Computed values

With LDA, we obtain for Al2Zn2La [I4/mmm, no. 139] a DOS within ~0.2 eV of EF of 0.307 states/eV per atom. Calculations on Ga2WV3C2 [P3m1, no. 156] with AM05+SOC yield a DOS within ~0.2 eV of EF of 0.566 states/eV per atom. With HSE12s, we obtain for Pt3GeSi2 [C222, no. 21] (remark: doubtful) a DOS within ~0.2 eV of EF of 0.288 states/eV per atom. With LDA (VWN), we obtain for CoZr5 [P4/mmm, no. 123] a DOS within ~0.2 eV of EF of 1.121 states/eV per atom. Calculations on Zr2CN [R-3m, no. 166] with LDA yield a DOS within ~0.2 eV of EF of 0.251 states/eV per atom and a mean carrier speed at the Fermi energy of 8.263 10⁵ m/s. Calculations on Pd6ZrSc [P4/mmm, no. 123] with HSE12 yield a DOS within ~0.2 eV of EF of 0.136 states/eV per atom. Calculations on Al2Co3Nb [P4/mmm, no. 123] with v2-sregTM yield a DOS within ~0.2 eV of EF of 0.489 states/eV per atom. With rev-vdW-DF2, we obtain for Zr2N2Te [P63/mmc, no. 194] (+2% biaxial (0001) strain at constant perpendicular cell length) a DOS within ~0.2 eV of EF of 0.118 states/eV per atom.